Calculations on the (100) face of gallium aluminum arsenide GaAl2As3 (space group No. 119) (4.0 Å thick film) with HSE06 hybrid DFT yield an E_vac − E_CBM of 3.5 eV.
Calculations on a two-dimensional (2D) nanosheet of ordered In0.5Ga0.5S (space group No. 164) (number of layers: 1) with rev-vdW-DF2 (remark: doubtful) yield an E_vac − E_CBM of 4.8 eV.
With revPBE+D3(BJ), we obtain for a sheet of CaH4CdO4 (space group P2/m) (3 layers) an E_vac − E_CBM of 1.6 eV.
With PBE+D3(BJ), we obtain for a two-dimensional (2D) nanosheet of SSeW (space group No. 164) (number of layers: 1) (remark: doubtful) an E_vac − E_CBM of 3.9 eV.
Calculations on the (111) face of K2PtCl6-type Cl6Rb2Ti (17.7 Å thick film) with DFT (PBEsol) yield an E_vac − E_CBM of 4.5 eV.
With DFT (PBEsol), we obtain for a two-dimensional (2D) nanosheet of GeSSe (remark: doubtful) an E_vac − E_CBM of 5.9 eV.
With DFT (PBE), we obtain for the (100) face of ordered Si0.5Ge0.5 (space group No. 119) (slab thickness 5.9 Å, H-passivated) an E_vac − E_CBM of 3.2 eV.
Calculations on a two-dimensional (2D) nanosheet of ordered MoSe0.5Te1.5 (space group No. 11) (2-layer stack) with rev-vdW-DF2 yield an E_vac − E_CBM of 4.0 eV.
Calculations on the (001) face of wulfenite (MoO4Pb) (6.0 Å thick film) with DFT (PBE) yield an E_vac − E_CBM of 4.1 eV.
With DFT-LDA, we obtain for the (110) face of zincblende InP (space group No. 216) (16.6 Å thick film) an E_vac − E_CBM of 4.4 eV. Measurements on the (110) surface of InP (F-43m) find an electron affinity of 4.38 eV (single crystal, (110) face, photoelectric threshold minus gap).
With HSE06@PBE, we obtain for the (001) face of monoclinic Ag2CO3 (9.8 Å thick film) an E_vac − E_CBM of 4.9 eV.
Calculations on the (010) surface of Ga3AlPAs3 (space group Cm) (4.0 Å film) with HSE06@PBE yield an E_vac − E_CBM of 3.4 eV.
Calculations on the (110) face of O4SiTi (space group No. 109) (4.4 Å thick film) with revPBE yield an E_vac − E_CBM of 4.4 eV.
With PBE+D3(BJ), we obtain for a two-dimensional (2D) nanosheet of Ga6S5Se (space group No. 8) (number of layers: 1) (remark: doubtful) an E_vac − E_CBM of 3.9 eV.
Calculations on the (11-20) face of Cl3Cs2I3Pt (space group No. 160) (16.1 Å thick film) with DFT (PBEsol) yield an E_vac − E_CBM of 4.7 eV.
Calculations on the (10-10) surface of 4H-SiC (space group P63mc) (10.7 Å film, hydrogen-capped) with DFT (PBEsol) yield an E_vac − E_CBM of 2.5 eV.
With optB88-vdW, we obtain for a thin (10-10)-oriented layer of zinc oxide ZnO (approximately 11 Å thick, with Cd on the outermost Zn sites) an E_vac − E_CBM of 4.8 eV.
Calculations on the (11-20) face of 2H delafossite CuInO2 (8.3 Å thick film) with r²SCAN+D3(BJ) yield an E_vac − E_CBM of 4.1 eV.
With r2SCAN meta-GGA, we obtain for the (100) surface of Cd3SSeTe (space group Imm2) (4.4 Å film) an E_vac − E_CBM of 3.6 eV.
With WC, we obtain for the (010) face of ordered Hf0.5Ti0.5Se2 (space group No. 7) (19.4 Å thick film) an E_vac − E_CBM of 5.4 eV.
With HSE06 hybrid DFT, we obtain for a (001) film of HfO2 (about 8 Å thick, with S for the outermost O) an E_vac − E_CBM of 4.7 eV.
Calculations on a sheet of WMoS4 (space group Cm) (2 layers) with DFT (PBE) (remark: doubtful) yield an E_vac − E_CBM of 4.2 eV.
Calculations on the (100) face of ordered PbS0.5Se0.5 (space group No. 129) (6.4 Å thick film) with r2SCAN meta-GGA yield an E_vac − E_CBM of 3.8 eV.
With HSE06@PBE, we obtain for the (11-20) face of ordered Ga0.5Al0.5P (space group No. 156) (7.7 Å thick film) an E_vac − E_CBM of 3.6 eV.